[revPBE] fluorite-type SiO2: energy relative to the rutile structure = 1029 meV/atom